Computed values

At the vdW-DF2 level, NiIr2 (P-3m1) (biaxial ε_∥ = +1.5%, (11-20) plane) shows a near-Fermi-level density of states (DOS, window half-width ≈ 0.2 eV) of 1.350 states/eV per atom and an avg. Fermi velocity v_F of 3.829 10⁵ m/s.
At the DFT (r2SCAN) level, Mo2Ta5 (C2/m) shows a near-Fermi-level density of states (DOS, window half-width ≈ 0.2 eV) of 0.846 states/eV per atom, an isotropic shear modulus μ (Hill approximation) of 80.37 GPa, a VRH Young's modulus of 214.9 GPa, an isotropic Poisson ratio (VRH) of 0.337, a polycrystalline P-wave velocity of 4.657 km s⁻¹ and a polycrystalline transverse sound velocity of 2.310 km s⁻¹.
At the DFT-PBEsol level, Sn2Zn2Sr3 (Immm) shows a near-Fermi-level density of states (DOS, window half-width ≈ 0.2 eV) of 0.458 states/eV per atom.
According to r2SCAN+rVV10, Al3CoNi2 (P3m1) has a near-Fermi-level density of states (DOS, window half-width ≈ 0.2 eV) of 0.605 states/eV per atom, a spin polarisation of the electronic states near the Fermi level of -34.21 % and a maximum spin magnetic moment on a single atom of 1.700 Bohr magnetons.
According to DFT (r2SCAN), Cu6Ga2BiSb (P-6m2) (remark: doubtful) has a near-Fermi-level density of states (DOS, window half-width ≈ 0.2 eV) of 0.400 states/eV per atom.
According to DFT (r2SCAN), Cu4AgTa (F-43m) has a near-Fermi-level density of states (DOS, window half-width ≈ 0.2 eV) of 0.248 states/eV per atom, an isotropic shear modulus μ (Hill approximation) of 85.41 GPa, a VRH Young's modulus of 221.3 GPa, a C11 of 276.8 GPa, a C12 of 132.5 GPa and a C44 of 95.59 GPa.
At the MVS level, SnCoIrMn (F-43m) (ε_[110] = +2%, uniaxial) shows a near-Fermi-level density of states (DOS, window half-width ≈ 0.2 eV) of 0.316 states/eV per atom, an avg. Fermi velocity v_F of 6.024 10⁵ m/s, a spin polarisation of the electronic states near the Fermi level of 31.57 % and a maximum spin magnetic moment on a single atom of 3.641 Bohr magnetons.
At the DFT-PBEsol level, CoNbHfGe2 (C2/m) shows a near-Fermi-level density of states (DOS, window half-width ≈ 0.2 eV) of 0.548 states/eV per atom.
At the DFT (r2SCAN) level, Nb3Ti3C4 (P3m1) shows a near-Fermi-level density of states (DOS, window half-width ≈ 0.2 eV) of 0.592 states/eV per atom.
According to hybrid DFT (HSE06), silicon monoselenide (F-43m) has a near-Fermi-level density of states (DOS, window half-width ≈ 0.2 eV) of 0.287 states/eV per atom and an avg. Fermi velocity v_F of 5.840 10⁵ m/s.
At the DFT (r2SCAN) level, Pd5Au (C2/m) (under 16 GPa) shows a near-Fermi-level density of states (DOS, window half-width ≈ 0.2 eV) of 1.538 states/eV per atom.
According to DFT (r2SCAN), Cu5Ni (Cmmm) has a near-Fermi-level density of states (DOS, window half-width ≈ 0.2 eV) of 0.362 states/eV per atom.
At the DFT (LDA) level, elpasolite CoKCs2F6 shows a near-Fermi-level density of states (DOS, window half-width ≈ 0.2 eV) of 0.827 states/eV per atom, a spin polarisation of the electronic states near the Fermi level of -99.92 % and a maximum spin magnetic moment on a single atom of 3.083 Bohr magnetons.
At the DFT-PBEsol level, InMgSb (R3m) (-2.4% biaxial strain in the (0001) plane) shows a near-Fermi-level density of states (DOS, window half-width ≈ 0.2 eV) of 0.334 states/eV per atom, a strain-induced change in total energy of 5.188 meV atom⁻¹ and an average of the two in-plane principal stresses (tension taken as positive) of -1.379 GPa.
According to WC, ZnIr3Mo2 (P4/mmm) has a near-Fermi-level density of states (DOS, window half-width ≈ 0.2 eV) of 0.546 states/eV per atom.
At the DFT (LDA) level, TiBrI2 (Ama2) (ε_[010] = +3%, uniaxial) (remark: doubtful: the k-mesh, or the interpolation on it, may be too coarse) shows a near-Fermi-level density of states (DOS, window half-width ≈ 0.2 eV) of 1.162 states/eV per atom, a spin polarisation of the electronic states near the Fermi level of 83.42 % and a maximum spin magnetic moment on a single atom of 0.523 Bohr magnetons.
According to vdW-DF3-opt2, CuCo2Zr3 (Cmmm) has a near-Fermi-level density of states (DOS, window half-width ≈ 0.2 eV) of 0.979 states/eV per atom.
At the hybrid DFT (HSE06) level, Cu2Au3 (P-3m1) (ε_[11-20] = +1.2%, uniaxial) shows a near-Fermi-level density of states (DOS, window half-width ≈ 0.2 eV) of 0.234 states/eV per atom.
At the DFT (r2SCAN) level, TaNbIr (Fmmm) shows a near-Fermi-level density of states (DOS, window half-width ≈ 0.2 eV) of 0.817 states/eV per atom.
At the hybrid DFT (HSE06) level, Al3CuCo3Ir (P4mm) shows a near-Fermi-level density of states (DOS, window half-width ≈ 0.2 eV) of 0.137 states/eV per atom, a spin polarisation of the electronic states near the Fermi level of 37.08 % and a maximum spin magnetic moment on a single atom of 2.219 Bohr magnetons.
At the DFT (LDA) level, Sn2Cd2Se3Te (Amm2) (lattice fixed to that of Pb2Sn2Se3Te) shows a near-Fermi-level density of states (DOS, window half-width ≈ 0.2 eV) of 0.190 states/eV per atom.
At the r2SCAN-L level, FeMo4 (I4/m) shows a near-Fermi-level density of states (DOS, window half-width ≈ 0.2 eV) of 0.750 states/eV per atom, a spin polarisation of the electronic states near the Fermi level of 16.88 % and a maximum spin magnetic moment on a single atom of 2.391 Bohr magnetons.
According to r2SCAN+SOC, In2PbC (P63/mmc) has a near-Fermi-level density of states (DOS, window half-width ≈ 0.2 eV) of 0.282 states/eV per atom.
According to DFT (r2SCAN), Bi3Ga4N (Pm-3m) has a near-Fermi-level density of states (DOS, window half-width ≈ 0.2 eV) of 0.596 states/eV per atom.